| Compound | Case | Theory | Remark | Mean optical dielectric constant |
|---|---|---|---|---|
| Gd-doped monoclinic Hf0.25Zr0.75O2 (P21/c) with Gd on 12.5% of cation sites and charge-compensating vacancies on 3.12% of O sites | σ = 0, single SQS configuration, Zr21Hf7Gd4O62 | r²SCAN+rVV10 | not checked against measurements | 4.68 |